{"formula": "amorphous phase of In-Ga-Zn-O with 5:1:6 cation stoichiometry", "case": "O atom (bonded to 3 In and 1 Zn; 3.12 Å from the defect) at an O vacancy holding two H (charge +2; as one H on metal and a hydroxyl; the missing O was bonded to 4 Zn; nearest metals Zn at 1.9 Å, Zn at 1.9 Å, Zn at 2.0 Å, Zn at 2.0 Å and Ga at 3.6 Å)", "xc": "HSE06 on r2SCAN geometries", "remark": "such values missed their lab check; a learned potential made the glass; the sign means little, as η is near 1", "¹⁷O quadrupolar coupling constant C_Q [MHz]": 2.11}
{"formula": "alpha-quartz SiO₂", "case": "vacancy–H complex (V_Si–Hᵢ), net spin 1 μB at charge 0 and 0 μB at charge -1, in a metastable form at charge 0 and -1", "xc": "HSE06 hybrid DFT", "remark": "such energies were too low in their lab check", "E_em^vert (e⁻ capture, initial q = 0) [eV]": 3.34, "vertical absorption energy for exciting an electron from the defect at charge -1 to the conduction band [eV]": 6.43, "vertical PL energy, valence band hole captured by the defect at q = -1 [eV]": 1.39, "vertical photoionization energy for hole emission from charge state 0 [eV]": 4.48}